HSE06 hybrid DFT run on Ag₄Zn₃ [I4/mmm] finished: density of states N(E) averaged over approximately E_F ± 0.2 eV = 0.204 states/eV per atom
DFT (PBEsol) run on PS₄Sc₅ [Immm], (010) surface plane, 10.3 Å film finished: density of states N(E) averaged over approximately E_F ± 0.2 eV = 0.604 states/eV per atom
vdW-DF3-opt1 run on Mg4Zr5 [I4/mmm], (100) surface, 14.1 Å film finished: density of states N(E) averaged over approximately E_F ± 0.2 eV = 1.234 states/eV per atom
r2SCAN meta-GGA run on N₄YZr₄ [I4/m], (001) surface plane, 6.8 Å film finished: density of states N(E) averaged over approximately E_F ± 0.2 eV = 0.352 states/eV per atom
rev-vdW-DF2+SOC run on MnSbTe [P3m1], 2D slab, 2 layers finished: density of states N(E) averaged over approximately E_F ± 0.2 eV = 0.579 states/eV per atom, highest spin moment of any atom = 3.029 Bohr magnetons, largest absolute orbital contribution to an atom's magnetic moment = 0.062 Bohr magnetons
DFT (PBEsol) run on Ga₃MnY₂ [P6₃/mmc], (10-10) surface plane, 4.8 Å film (remark: doubtful) finished: density of states N(E) averaged over approximately E_F ± 0.2 eV = 0.736 states/eV per atom
r2SCAN meta-GGA run on BiInNi [F-43m], (110) surface plane, 9.0 Å film finished: density of states N(E) averaged over approximately E_F ± 0.2 eV = 0.368 states/eV per atom
r2SCAN meta-GGA run on CoLaNiP₂ [I-4m2], (100) surface plane, 3.8 Å film finished: density of states N(E) averaged over approximately E_F ± 0.2 eV = 0.355 states/eV per atom, highest spin moment of any atom = 0.000 Bohr magnetons
HSE06 hybrid DFT run on CuNbPt [P-6m2], (11-20) surface plane, 8.6 Å film finished: density of states N(E) averaged over approximately E_F ± 0.2 eV = 0.683 states/eV per atom
vdW-DF2 run on Au₆RhZr₂ [C2/m], (001) surface plane, 12.5 Å film finished: density of states N(E) averaged over approximately E_F ± 0.2 eV = 0.562 states/eV per atom
DFT (PBEsol) run on PdZn₅ [Amm2], (010) surface plane, 7.0 Å film finished: density of states N(E) averaged over approximately E_F ± 0.2 eV = 0.323 states/eV per atom
DFT (PBEsol) run on Al₂GaTi₃ [C2/m], (100) surface plane, 8.4 Å film finished: density of states N(E) averaged over approximately E_F ± 0.2 eV = 1.227 states/eV per atom
r2SCAN meta-GGA run on LaIrAl2 [Cmcm], (001) surface, 14.6 Å film finished: density of states N(E) averaged over approximately E_F ± 0.2 eV = 0.589 states/eV per atom
r²SCAN+D3(BJ) run on NiTe (nickel monotelluride) [R3m], 2D slab, 3 layers finished: density of states N(E) averaged over approximately E_F ± 0.2 eV = 0.699 states/eV per atom
r2SCAN meta-GGA run on Ni₃Sn [I4/mmm], (100) surface plane, 3.8 Å film (remark: doubtful: the average over energy may be far from the value at the Fermi level itself, and can even change the other way) finished: density of states N(E) averaged over approximately E_F ± 0.2 eV = 1.333 states/eV per atom
HSE06 hybrid DFT run on Au₃Bi₂Sn₂ [C2/m] finished: density of states N(E) averaged over approximately E_F ± 0.2 eV = 0.333 states/eV per atom
DFT (PBEsol) run on CrIr [P-6m2], (11-20) surface plane, 4.0 Å film finished: density of states N(E) averaged over approximately E_F ± 0.2 eV = 1.268 states/eV per atom, highest spin moment of any atom = 0.788 Bohr magnetons
BEEF-vdW run on Ga₄PdSc₅ [P4/mmm], (110) surface plane, 9.4 Å film finished: density of states N(E) averaged over approximately E_F ± 0.2 eV = 0.839 states/eV per atom
r2SCAN meta-GGA run on CS₃Y₄ [I4/mmm], (100) surface plane, 5.4 Å film finished: density of states N(E) averaged over approximately E_F ± 0.2 eV = 0.376 states/eV per atom
r²SCAN+SOC run on AuCaSnY [F-43m], (110) surface plane, 12.9 Å film finished: density of states N(E) averaged over approximately E_F ± 0.2 eV = 0.336 states/eV per atom
SCAN+rVV10 run on AsNiTi₂ [P2₁/m], (100) surface plane, 9.3 Å film finished: density of states N(E) averaged over approximately E_F ± 0.2 eV = 0.876 states/eV per atom
HISS run on BaPtZn [P-6m2], (11-20) surface plane, 13.2 Å film (remark: doubtful) finished: density of states N(E) averaged over approximately E_F ± 0.2 eV = 0.323 states/eV per atom
r2SCAN meta-GGA run on Rh₃V₂ [Immm] finished: density of states N(E) averaged over approximately E_F ± 0.2 eV = 0.956 states/eV per atom
r²SCAN+SOC run on Cu₂LaP₂ [I4/mmm], (101) surface plane, 11.0 Å film finished: density of states N(E) averaged over approximately E_F ± 0.2 eV = 0.318 states/eV per atom
DFT (PBEsol) run on MnP-type WP [Pnma], (110) surface, 7.0 Å film finished: density of states N(E) averaged over approximately E_F ± 0.2 eV = 0.501 states/eV per atom
BEEF-vdW run on Ba3Ca4 [I4/mmm], (001) surface, 15.5 Å film finished: density of states N(E) averaged over approximately E_F ± 0.2 eV = 1.598 states/eV per atom
r2SCAN meta-GGA run on PtRh₂Ru [I4/mmm], (100) surface plane, 5.7 Å film finished: density of states N(E) averaged over approximately E_F ± 0.2 eV = 1.327 states/eV per atom
r2SCAN meta-GGA run on MnNbRuTi [P4mm], (110) surface plane, 15.0 Å film finished: density of states N(E) averaged over approximately E_F ± 0.2 eV = 0.502 states/eV per atom
DFT-LDA run on CaGa₄ [I4/mmm], (100) surface plane, 13.0 Å film finished: density of states N(E) averaged over approximately E_F ± 0.2 eV = 0.325 states/eV per atom
r2SCAN meta-GGA run on AgAu₄Ga₂La [R-3m], (11-20) surface plane, 6.7 Å film finished: density of states N(E) averaged over approximately E_F ± 0.2 eV = 0.395 states/eV per atom
HSEsol run on MnSi₂ (manganese disilicide), (001)-oriented film, about 15 Å thick, with Sn for the outermost Si finished: density of states N(E) averaged over approximately E_F ± 0.2 eV = 0.289 states/eV per atom, electron spin polarization in an energy window around E_F = -62.04 %, highest spin moment of any atom = 2.758 Bohr magnetons
DFT (PBEsol) run on Heusler TiPd2Al [Fm-3m], (110) surface, 10.9 Å film finished: density of states N(E) averaged over approximately E_F ± 0.2 eV = 0.775 states/eV per atom